First-principles data

low-density a-InGaZnO4 (ρ = 4.75 g/cm³), In atom (with a share of the trapped electrons; neighbours O at 2.03, 2.12 and 2.18 Å; nearest metal Ga at 2.83 Å; 3.03 Å from the defect) at interstitial H (charge -1; as a hydroxyl; nearest metals Ga at 2.6 Å, In at 2.9 Å, In at 3.0 Å, Ga at 3.8 Å and Zn at 3.8 Å)
functional: r2SCAN meta-GGA
remark: such values missed their lab check, which had only other elements; a learned potential made the glass; metals trap two of the electrons, and in HSE06 such forms are almost never as stable as charge +1
QCC C_Q for In-115: -237 MHz
asymmetry parameter η of the electric field gradient tensor: 0.84

monoclinic (P21/c) Hf0.5Zr0.5O2 with Al on 3.12% and Ga on 3.12% of cation sites and compensating vacancies on 1.56% of O sites, cell and ions relaxed to zero stress, single Hf15Zr15AlGaO63 SQS cell
functional: r2SCAN meta-GGA
average low-frequency dielectric constant at constant strain: 18.5
minimum principal value of the static relative permittivity tensor at fixed strain: 15.6
intermediate principal static dielectric constant (strain-clamped): 19.1
largest principal low-frequency dielectric constant, clamped (fixed strain): 20.9

reaction 2 CoCp2(g) + 5 Al(CH3)3(g) + 35/2 H2(g) → Co2Al5(s) + 10 C2H4(g) + 15 CH4(g)
functional: RPBE//rev-vdW-DF2
remark: this method missed its lab check, putting depositions too far uphill
electronic energy change of the reaction, ΔE: -16.45 eV
reaction free energy at 200 °C with each gas at 1 bar: -13.84 eV
reaction free energy at 300 °C with each gas at 1 bar: -13.86 eV
reaction free energy at 400 °C with each gas at 1 bar: -13.79 eV

a 3-atom Sn cluster on monolayer MoS2, lowest form found, unreacted with the surface
functional: DFT (PBEsol)
remark: the same calculation in r2SCAN+rVV10 missed its lab check; the program warned about an electronic state
cohesive energy per atom of the adsorbed cluster, including its bonding to the surface, vs. free atoms (positive = bound): 2.47 eV

free pair of neutral nitrogen and lead atoms, b = 0 trajectory on the lowest electronic state found, as a function of relative translational energy
functional: scalar-relativistic Hartree-Fock
remark: not checked against measurements; lacks spin-orbit coupling, which matters here
minimum approach distance at an energy of 1 eV: 1.865 Å
minimum approach distance at an energy of 3 eV: 1.671 Å
minimum approach distance at an energy of 10 eV: 1.434 Å
minimum approach distance at an energy of 30 eV: 1.205 Å
minimum approach distance at an energy of 100 eV: 0.937 Å
minimum approach distance at an energy of 300 eV: 0.704 Å

bixbyite indium oxide, Cl substituting for O (ClO), 1×10²⁰ cm⁻³ of defects in the +1 charge state, neglecting phonon-carrier scattering
functional: HSE06 (partly with r²SCAN force constants) + T-matrix and Boltzmann transport
remark: the same calculation in r2SCAN missed its lab check on dopants that give free carriers; the defect's scattering is probably a little low
mean inverse phonon lifetime at 0.5 THz from defect-induced force-constant changes alone: 0.018 ns⁻¹
mean inverse phonon lifetime at 1 THz from defect-induced force-constant changes alone: 0.29 ns⁻¹
mean inverse phonon lifetime at 1.5 THz from defect-induced force-constant changes alone: 1.7 ns⁻¹
mean inverse phonon lifetime at 2 THz from defect-induced force-constant changes alone: 8.3 ns⁻¹
mean inverse phonon lifetime at 3 THz from defect-induced force-constant changes alone: 48 ns⁻¹
mean inverse phonon lifetime at 4 THz from defect-induced force-constant changes alone: 44 ns⁻¹

gas-phase reaction ScCl2Br → ScCl2 + Br
functional: r²SCAN-D4//PBE0-D3(BJ)
remark: not checked against measurements
bond dissociation enthalpy at 298 K: 438.2 kJ mol⁻¹

zinc-blende GeSi (F-43m), Mg on Ge's site
functional: r²SCAN with HSE06 band edges
remark: a charge may not be stable; such peaks were too low in GaN
peak emission energy Eem for electron capture at charge 0 (if radiative): 0.57 eV

interstitial Cu in amorphous W36Si14N50, relaxed from the largest voids, site-averaged
functional: r2SCAN meta-GGA
remark: this method missed its lab check; a learned potential made the glass; the glass settled further at some sites; single hops understate the barrier to diffusion
lowest hopping barrier (single jump): 0.87 eV
saddle-point solution energy of the lowest-barrier hop vs. bulk Cu: 1.36 eV

gas-phase reaction Sn(iPr)4 → SnH(iPr)3 + propene
functional: transition-state theory on CCSD(T)//PBE0-D3(BJ)
remark: not checked against measurements
log10 k∞ (s⁻¹) at 200 °C: -21.8
log10 k∞ (s⁻¹) at 300 °C: -15.6
log10 k∞ (s⁻¹) at 400 °C: -11.2

Rh (Fm-3m), in biaxial tension in (110), equal strains in the plane, free along its normal
functional: r2SCAN meta-GGA
remark: run without spin, though a magnetic state lies lower at the highest stress
d(Rh–Rh) of the most stretched bond at a biaxial strain of 0%: 2.687 Å
d(Rh–Rh) of the most stretched bond at a biaxial strain of 0.8%: 2.709 Å
d(Rh–Rh) of the most stretched bond at a biaxial strain of 2%: 2.741 Å
d(Rh–Rh) of the most stretched bond at a biaxial strain of 4%: 2.795 Å
d(Rh–Rh) of the most stretched bond at a biaxial strain of 6%: 2.848 Å
d(Rh–Rh) of the most stretched bond at a biaxial strain of 8%: 2.902 Å

amorphous mixed oxide of indium, gallium and zinc in the atomic proportions 3:2:1, O atom (neighbours Ga at 1.86 Å (which has 5 O), Zn at 2.01 Å (5 O), In at 2.13 Å (6 O)), pristine, quenched model 2
functional: HSE06 ΔSCF on r²SCAN geometries
remark: not checked against measurements; a learned potential made the glass
core-electron binding energy shift ΔCEBE of O 1s from the O mean in the defect-free film: -0.80 eV